Calculated properties

When the (10-10) surface of CsH in P63/mmc (7.4 Å film) is calculated with PET-OMAD-S+D3(BJ) (machine-learned potential), the specific surface energy is 0.31 J/m2.
We ran HSE06 on a tetragonal Ac2SrS2H4(100) slab in I4/mmm, tetragonal (film 4.2 angstroms in thickness) and found that its valence band maximum below the vacuum level is 4.73 eV.
When a neutral mercury-on-magnesium antisite defect (Hg_{Mg}) in trigonal Zn2HgMgTe4 in P3m1, trigonal (supercell size: 32 atoms) is calculated with r2SCAN, the avg. 1NN radial relaxation around the defect (+ outward, − inward) is 0.046 Å and the largest displacement of a host atom is 0.067 Å.
We ran BEEF-vdW on silver replacing ruthenium (Ag_{Ru}) in tetragonal Sn4ZnRu in I4/mcm, tetragonal (1 out of 4) (remark: doubtful: it includes the strain energy of another functional's geometry) and found that its substitutional energy is 1.74 eV.
When Mn incorporated on the Y sublattice in Y3ScO6 in R-3, rhombohedral (8.33% Mn doping) is calculated with MS0, the total spin magnetic moment of the cell is 4 μB and the maximum site-projected spin moment is 3.701 μB.
When trigonal NiCo2Te6 in P-31m, trigonal is calculated with LDA (remark: doubtful: the k-mesh, or the interpolation on it, may be too coarse), the D(E) averaged from about 0.2 eV below to about 0.2 eV above EF is 0.508 states/eV per atom.
We ran MACE-MPA-0 (machine-learned potential) on Hf2In in P21/m and found that its volume is 21.8 Å³ per atom.
We ran r2SCAN on cubic Ni2ZrMg in Fm-3m, cubic and found that its volume is 14.9 Å³ per atom.
When monoclinic V3Ti2Si4 in P21/c, monoclinic is calculated with PET-OMat-S (machine-learned potential), the lowest optical phonon frequency at Γ (imaginary shown as negative) is 149.0 cm⁻¹.
When Cd substituting for Cu in La2AuCu2 in P4/mbm (1 in 12) is calculated with PBEsol, the substitutional energy is 0.25 eV.
When a monoclinic HfSc2Ca3As6(010) slab in C2/m, monoclinic (film 17.7 angstroms in thickness) is calculated with LDA (remark: doubtful), the vacuum work function is 4.09 eV.
We ran LDA on a rhombohedral Sn2CdPb2S5(11-20) slab in R-3m, rhombohedral (film 6.1 angstroms in thickness) (remark: doubtful: it includes the strain energy of another functional's geometry) and found that its specific surface energy is 0.57 J/m2.